Simulation summary

According to WC, a two-dimensional crystal of SnCdSeTe has a theoretical energy gap of 0.0 eV.